Formula & Case & Method & Result \\
\hline
gaseous Zn(O2CH)2 & name: bis(formato)zinc & ωB97X-D3(BJ) & distance between the central Zn atom and a coordinating O atom 2.037 Å; smallest O–Zn–O bond angle 65 deg; widest O–Zn–O angle 135 deg \\
gaseous Zn(acac)2 & acac: acetylacetonato & PBE0-D3(BJ) & R(Zn-O), central atom-ligand 1.937 Å; intrinsic atomic orbital partial charge on the central zinc 1.53 e; atoms-in-molecules (AIM) charge of the central Zn atom 1.39 e \\